Computed values

tin dioxide in P3_221 was studied in MACE-MPA-0 (machine-learned potential), where its relative energy E_rel (reference: P6422 structure) equals -47.24 meV per atom. Within DFT-PBEsol, fluorite titanium dioxide (remark: doubtful) is found to have a relative energy E_rel (reference: P6422 structure) of 124.2 meV per atom.